First-principles data

crystal  space group  method  remark  result
monoclinic Ca2HfZrSbP3  Pm, no. 6  PET-MAD-S 1.6 (machine-learned potential)  -  G_H 51.55 GPa; Hill-averaged Young's modulus 126.1 GPa; highest Γ-point phonon frequency of the simulation cell 312.2 cm⁻¹; ΔE_mix vs. P2/m Ca2HfZrSb4 and P2/m Ca2HfZrP4 39.91 meV atom⁻¹; ν_VRH 0.223; longitudinal sound velocity v_l (polycrystalline) 5.296 km s⁻¹
YNiMnZn  R3m  SevenNet-l3i5 (machine-learned potential)  doubtful: it relaxed to a cell whose proportions differ from the given one's by over 8%  G_H 24.25 GPa; Hill-averaged Young's modulus 66.72 GPa; second-order elastic constant C11 144.3 GPa; second-order elastic constant C12 77.75 GPa; second-order elastic constant C13 82.08 GPa; second-order elastic constant C33 84.23 GPa
cubic Sn3C5  P-43m, no. 215  PET-OMAD-S (machine-learned potential)  -  G_H 104.9 GPa; Hill-averaged Young's modulus 262.4 GPa; highest Γ-point phonon frequency of the simulation cell 746.3 cm⁻¹; mixing energy relative to C and Sn in the Fd-3m structure 1055 meV atom⁻¹; ν_VRH 0.251; longitudinal sound velocity v_l (polycrystalline) 6.823 km s⁻¹
Fr2Rb2Ag4TeSe3  Cm  PET-MAD-S 1.6+D3(BJ) (machine-learned potential)  -  G_H 14.19 GPa; Hill-averaged Young's modulus 36.51 GPa; highest Γ-point phonon frequency of the simulation cell 171.6 cm⁻¹; ΔE_mix vs. P-3m1 FrRbAg2Te2 and P-3m1 FrRbAg2Se2 6.255 meV atom⁻¹; ν_VRH 0.286; longitudinal sound velocity v_l (polycrystalline) 2.793 km s⁻¹